Formula & Symmetry & Functional & Calculated band gap [eV] \\
\hline
Fe1 Na1 Nb1 Se3 & P2$_1$/m, #11 & DFT-HSE06 & 0.84 \\
monoclinic Ba$_2$CuSi$_2$O$_7$ & - & DFT-HSE06 & 3.92 \\
F6 Ga1 K2 Li1 & Fm-3m, #225 & DFT-HSE06 & 9.03 \\
Y2RhPt9 & P4/mmm & DFT-r2SCAN & 0.00 \\
RbAgZrSe3 & P21/m & r2SCAN+rVV10 & 0.76 \\
Cl4 Ga1 K2 Tl1 & P2/m, #10 & DFT-HSE06 & 4.35 \\
Gd1 I1 Li2 O6 & R-3, #148 & DFT-HSE06 & 4.75 \\
P1 S1 Sb2 Sr6 & P2$_1$/c, #14 & DFT-HSE06 & 0.00 \\
Au1 Pd1 Sn1 Y1 & F-43m, #216 & DFT-HSE06 & 0.00 \\
C$_{12}$H$_{10}$Cl$_2$N$_2$ & P-1, #2 & DFT-HSE06 & 3.42 \\
Fr2 Mn3 S4 & Ibam, #72 & DFT-HSE06 & 3.45 \\
Ba1 Ir2 N2 Yb1 & P-4m2, #115 & DFT-HSE06 & 0.00 \\
C$_{13}$H$_{13}$ClN$_2$O$_2$ & P2$_1$, #4 & DFT-HSE06 & 4.03 \\
S8 Ti4 V1 & R-3m, #166 & DFT-HSE06 & 0.00 \\
Br6 In2 U1 & P2$_1$/c, #14 & DFT-HSE06 & 2.65 \\
As2 Cl4 F6 & P4/n, #85 & DFT-HSE06 & 4.87 \\